[r2SCAN+rVV10] Pr2BiTe (space group I41/amd, tetragonal) (remark: 4f moments left out): magnetic moment = 0.0 μB per atom
[r2SCAN+rVV10] rocksalt ZrSe (space group Fm-3m, cubic): magnetic moment = 0.0 μB per atom
[r2SCAN meta-GGA] Hf6NiSb2 (space group P-62m): magnetic moment = 0.0 μB per atom
[r2SCAN meta-GGA] ZnTe6O13 (space group R-3): magnetic moment = 0.0 μB per atom
[r2SCAN meta-GGA] Ta2Fe3Ge (space group R-3m, rhombohedral): magnetic moment = 0.0 μB per atom
[HSE06+D3] Sc3Al5O12 (space group Ia-3d): magnetic moment = 0.0 μB per atom
[r2SCAN+rVV10] wurtsalt ZnZrN2 (space group P3m1): magnetic moment = 0.0 μB per atom
[r2SCAN meta-GGA] La3ZnRhS7 (space group P63): magnetic moment = 0.0 μB per atom
[r2SCAN meta-GGA] Ca2Ga2SiO6(OH)2 (space group I-42m, tetragonal): magnetic moment = 0.0 μB per atom
[r2SCAN meta-GGA] BaCd(CO3)2 (space group R-3, rhombohedral): magnetic moment = 0.0 μB per atom
[r2SCAN meta-GGA] MoGe2 (space group Pnma, orthorhombic): magnetic moment = 0.0 μB per atom
[r2SCAN meta-GGA] LaRuGe2 (space group P21/m, monoclinic): magnetic moment = 0.0 μB per atom
[r2SCAN meta-GGA] BaRh2B2 (space group I4/mmm, tetragonal): magnetic moment = 0.0 μB per atom
[r2SCAN+rVV10] CdGe2O5 (space group P-1, triclinic): magnetic moment = 0.0 μB per atom
[r2SCAN meta-GGA] ZnGa5O8 (space group F-43m, cubic): magnetic moment = 0.0 μB per atom
[r2SCAN meta-GGA] Cu5As (space group Cmmm, orthorhombic): magnetic moment = 0.0 μB per atom
[r2SCAN meta-GGA] YAgBi2 (space group P4/nmm, tetragonal): magnetic moment = 0.0 μB per atom
[r2SCAN meta-GGA] KLaI4 (space group P2/c): magnetic moment = 0.0 μB per atom
[r2SCAN+U] perovskite LaTiO3 (space group Pnma, orthorhombic): magnetic moment = 0.0 μB per atom; vs measured: LaTiO3 (phase not stated): saturation moment per atom 0.0014 μB (4.2 K, weak ferromagnet)
[HSE06 hybrid DFT] MgZn2P2 (space group P-3m1, trigonal): magnetic moment = 0.0 μB per atom
[r2SCAN meta-GGA] Nb3NiSi3 (space group C2/m, monoclinic): magnetic moment = 0.0 μB per atom
[r2SCAN+rVV10] Y4HgTe3 (space group R-3m, rhombohedral): magnetic moment = 0.0 μB per atom
[r2SCAN meta-GGA] Sr7Au3 (space group P63mc, hexagonal): magnetic moment = 0.0 μB per atom
[r2SCAN+rVV10] AgGaTeS (space group Cc): magnetic moment = 0.0 μB per atom
[r2SCAN+D4] NeP2 (space group P-3m1, trigonal): magnetic moment = 0.0 μB per atom
[r2SCAN+rVV10] Nb2Se (space group C2/m, monoclinic): magnetic moment = 0.0 μB per atom
[r2SCAN+D4] YTe5 (space group Cmcm, orthorhombic): magnetic moment = 0.0 μB per atom
[r2SCAN meta-GGA] Cu2MgSnSe4 (space group I-4): magnetic moment = 0.0 μB per atom
[r2SCAN meta-GGA] arsenopyrite-type RuAsS: magnetic moment = 0.0 μB per atom
[r2SCAN+U] Nb4VO12 (space group P1, triclinic) (remark: the magnetic order is undecided): magnetic moment = 0.1 μB per atom
[rev-vdW-DF2] HgNO3 (space group P21): magnetic moment = 0.0 μB per atom
[r2SCAN+rVV10] Sc4Sb3S (space group Cmmm): magnetic moment = 0.0 μB per atom